Calculated properties

Q: What does rev-vdW-DF2 give for POF3(ads) → PF3(ads) + O(ads) on the Rh(211) surface (remark: this method missed its lab check)?
A: The activation barrier from the adsorbed reactant is 0.07 eV and the energy of the transition state relative to the gas-phase reactant is -0.79 eV.

Task: estimate the r2SCAN on r2SCAN+rVV10 geometries result for the 180° domain wall on (010) in polar orthorhombic (Pca21) Hf0.125Zr0.875O2 (with the tetragonal pattern kept and the polar layers in register, one random arrangement of 216 sites) (remark: not checked against measurements; a lower form on the path isn't counted).
Answer: wall energy 304 mJ/m² and mean barrier for the wall to move one step, held flat (with oxygen staying in its cation tetrahedron) 20 mJ/m²

Task: estimate the r2SCAN+rVV10//rev-vdW-DF2 result for the surface dissociation step CH3* + * → CH2* + H* on Al/Sc-terminated Al3Sc(111) (remark: the same calculation in rev-vdW-DF2 missed its lab check).
Answer: activation barrier from the adsorbed reactant 1.02 eV

Task: estimate the rev-vdW-DF2//r2SCAN+rVV10 result for the reaction OH(surface) + 1/2 F2(g) → F(surface) + 1/2 O2(g) + 1/2 H2(g) on rearranged form of amorphous SiO2 with OH, after replacing 0.7 OH per nm² by F (1.45 nm² cell) (remark: not checked against measurements; one patch of a glass that a learned potential made).
Answer: mean reaction energy (from zero up to this coverage) -0.63 eV

Q: What does PBEsol (partly with r2SCAN force constants) + T-matrix and Boltzmann transport give for Sc on Ga's site in ZnInGaO4 in R3m (ordered model, neutral, averaged over directions) (remark: the same calculation in r2SCAN missed its lab check; the real, disordered material conducts heat much less well)?
A: The lattice thermal conductivity at 300 K (1e17 defects/cm³) is 23.2 W/(m K), the lattice thermal conductivity at 300 K (1e18 defects/cm³) is 23.2 W/(m K), the lattice thermal conductivity at 300 K (1e19 defects/cm³) is 23.2 W/(m K), the lattice thermal conductivity at 300 K (1e20 defects/cm³) is 22.7 W/(m K) and the lattice thermal conductivity at 300 K (1e21 defects/cm³) is 19.8 W/(m K).

Q: What does CCSD(T)//PBE0-D3(BJ) give for the gas-phase reaction [CuMe]2 → 2 CuMe (remark: not checked against measurements)?
A: The dissociation enthalpy at 298 K is 135.0 kJ/mol.

Q: What does r²SCAN give for Hf0.5Zr0.5O2, tetragonal, S.G. P42/nmc, cation sites 12.5% Ga and 12.5% Ta (stress-free, Hf12Zr12Ga4Ta4O64 SQS supercell, one configuration) (remark: not checked against measurements; the tetragonal cell is distorted, and is tetragonal only on average; the cell is held, and may deform if free)?
A: The mean optical permittivity is 4.83.

Q: What does r2SCAN+rVV10 give for the polar orthorhombic Pca21 phase of HfO2 in which strontium replaces 6.25% of the cations, filling consecutive cation planes normal to c one at a time, and 3.12% of the oxygen atoms are removed for charge balance (at zero stress, Hf30Sr2O62 supercell without domain walls, tensor axes: 1 long axis, 3 along P (P = 0 in fluorite)) (remark: not checked against measurements)?
A: The piezoelectric constant e33 is -1.45 C/m², the piezoelectric constant e31 is -1.27 C/m², the piezoelectric constant e32 is -2.24 C/m², the piezoelectric constant e15 is -0.14 C/m² and the piezoelectric constant e24 is 0.51 C/m².